Calculated properties

Compound  System  Theory  Remark  Segregation energy at the most stable site, relative to the most stable site in bulk Mo (negative = bound) [eV]
O at the Σ17 (530)[001] symmetric tilt grain boundary in bcc Mo  1.15 solute atoms per nm²  DFT-r2SCAN  this method missed its lab check  -2.30